Ba4LaTiNb3O15 [P3m1] | r2SCAN meta-GGA | formation energy -3.27 eV/atom
C32H26N2 [P-1, #2] | r²SCAN+rVV10 | electron density of states mass 5.3 m_e | effective density of conduction states at 300 K 3.1e+20 per cm³ | distance to the next conduction band 0.97 eV | hole density of states mass 17 m_e | effective density of valence states at 300 K 1.8e+21 per cm³ | distance to the next valence band 0.13 eV
NaEuB12 [Fm-3m, #225] | r2SCAN meta-GGA | field gradient Vzz (Na) 0.01 ×10²¹ V/m² | field gradient Vzz (Eu) -0.48 ×10²¹ V/m² | field gradient's asymmetry (Eu) 0.00 | quadrupole coupling size (Eu) 10.4 MHz | highest NQR line (Eu) 3.13 MHz | field gradient Vzz (B) -1.44 ×10²¹ V/m²
CsMgPdF6 [Imma, #74] | r2SCAN meta-GGA | mean Bader basin volume (Cs) 38.4 Å³ | mean Bader basin volume (Mg) 4.4 Å³ | mean Bader basin volume (Pd) 12.2 Å³ | mean Bader basin volume (F) 14.9 Å³
CsGdMnTe3 [Cmcm, #63] | r²SCAN+rVV10 | magnetic moment 0.00 μB/atom
MnTi4Te8 [C2/m, #12] | r²SCAN+rVV10 | states at the Fermi level per eV per atom of its element (Mn 3d) 0.17 | states at the Fermi level per eV per atom of its element (Ti 3d) 1.05 | states at the Fermi level per eV per atom of its element (Te 5s) 0.006 | states at the Fermi level per eV per atom of its element (Te 5p) 0.15
C10H10Cl2N2O8 [P2_1/c, #14] | r²SCAN+rVV10 | electron mass (at 10° from a) 2.2 m_e | electron mass (along b) 8.5 m_e | electron mass (at 10° from the normal to the ab plane) 11 m_e
Cu13Ge3MoS16 [P-43n, #218] | r2SCAN meta-GGA | states at the Fermi level per eV per atom of its element (Cu 3d) 0.35 | states at the Fermi level per eV per atom of its element (Ge 4s) 0.004 | states at the Fermi level per eV per atom of its element (Ge 4p) 0.026 | states at the Fermi level per eV per atom of its element (Mo 4d) 0.31 | states at the Fermi level per eV per atom of its element (S 3p) 0.28
Y3AuAl3Ge2 [P-62m, #189] | r2SCAN meta-GGA | interband ε2 (3 eV) 17 | interband ε2 (5 eV) 7.2
TiVNi6 [P-6m2] | r2SCAN meta-GGA | field gradient Vzz (Ti) -1.41 ×10²¹ V/m² | field gradient's asymmetry (Ti) 0.00 | quadrupole coupling size (Ti) 8.41 MHz | highest NQR line (Ti) 1.80 MHz | field gradient Vzz (V) -3.15 ×10²¹ V/m² | field gradient's asymmetry (V) 0.00
Mg2Pt8Sb [P4/mmm, #123] | r2SCAN meta-GGA | resistivity times mean free path along worst axis 16.5 ×10⁻¹⁶ Ω m²
Sc2Mg2Ag2AuZn [P-4m2, #115] | r2SCAN meta-GGA | unscreened plasma energy of free electrons 5.06 eV | lowest plasmon 11.62 eV | plasmonic quality −ε1/ε2 at 633 nm 0.67 | sunlight absorbed by an opaque piece 35 % | daylight through a 10 nm film 45 % | width of hyperbolic range 0.00 eV
CsPbPSe4 [Pnma] | r²SCAN+rVV10 | volume 31.1 Å³/atom
AgGaCr4Se8 [F-43m, #216] | HSE06 hybrid DFT | calculated band gap 0.48 eV
LaYCo4B4 [P4/mmm, #123] | r2SCAN meta-GGA | plasma frequency 3.32 eV | rms Fermi velocity 3.56 ×10⁵ m/s | resistivity times mean free path 17.3 ×10⁻¹⁶ Ω m² | lowest plasma frequency 3.11 eV | highest plasma frequency 3.70 eV | resistivity times mean free path along best axis 14.0 ×10⁻¹⁶ Ω m²
Ni2Zn2Ga [C2/m] | r2SCAN meta-GGA | permittivity at 633 nm (ε1) -2.6 | permittivity at 633 nm (ε2) 12